Calculated properties

At the DFT-r2SCAN level, V_O–H complex near the a-Al2O3/a-SiO2 interface (5.2 Å into the amorphous Al2O3 from interface 1) (remark: one site in one model; the passivant doesn't stay bonded at the defect; includes a wider rearrangement of the stack; its depth differs with its charge; the same calculation in HSE06 missed its lab check) shows a transition level above valence band of amorphous Al2O3 (+3/+1) of 2.70 eV.